The etch step CHF3(g) → CHF (on 1 N) + 2 F (each on 1 Si), with the surface's Si-N parted, and Si-N and Si-N formed (CHF3 breaking its C-F bond) on uncovered (0001) surface of beta-phase Si$_3$N$_4$ (1.50 nm² cell) was studied in r2SCAN+rVV10 (remark: the surface is metastable, as it has a lower form), where its partial atomic charge (Hirshfeld) of the reacting N in the transition structure equals -0.42 e, its partial atomic charge (Hirshfeld) of the reacting C in the transition structure equals 0.37 e, its partial atomic charge (Hirshfeld) of the reacting F in the transition structure equals -0.18 e and its change in surface-normal dipole per cell with products adsorbed vs. the pre-reaction surface (outward positive) equals -0.14 e Å.